DFT results

crystal  symmetry  system  theory  average volume per atom [Å3/atom]
W3GeSi5  Fmm2, No. 42  ε_[001] = -3%, uniaxial  WC  13.5
Ba3HfO5  I4/mcm, No. 140  -  SevenNet-0 (machine-learned potential)  19.4
ordered Ba0.5Sr0.5HfO3  Amm2, No. 38  +2% isotropic strain within the (001) plane  SevenNet-0 (machine-learned potential)  14.9
AgCu5AlSn  R3m, No. 160  -  PBEsol  13.9
ordered BaZr0.5Ti0.5O3  P4/mmm, No. 123  at 16 gigapascals  MACE-MPA-0 (machine-learned potential)  13.1
CoNi6Cu  P4/mmm, No. 123  ε_[001] = -0.8%, uniaxial  PBEsol  10.5
PdAu  R-3m  -  PET-MAD-S 1.6 (machine-learned potential)  16.3
ordered ZnSe0.8Te0.2  I-4m2, No. 119  -  PBEsol  23.4
Tm2MnB4  Ibam  -  PBE  14.8
V7PbO12  C2/m, No. 12  -  PBE+U  11.1
AuAlSe2  Pmn21  +2.4% uniaxial strain along [100]  PBE+D3(BJ)  23.2
ordered Cd0.5Zn0.5O  P-4m2, No. 115  -1.2% isotropic strain within the (001) plane  LDA  13.3